First-principles data

At the r2SCAN on HSE06 geometries level, $\mathrm{Cl_{O}}$–$\mathrm{Ca_{Zr}}$ in m-ZrO$_2$ (charge -2, spin 1/2, on the O site with 3 Zr at a mean 2.09 Å, about C1 symmetry, nucleus: Zr with 7 O at 2.06 to 2.29 Å, 5.56 Å from the atom with the most spin) (remark: not checked against measurements) shows an e²qQ/h (⁹¹Zr) of -25.3 MHz.